HISS predicts that ordered Hf₀.₅Ti₀.₅Si₂C₃ (space group No. 8) has a calculated minimum direct band gap of 1.926 eV and a hole conductivity effective mass (directional harmonic mean) of 1.041 m_0.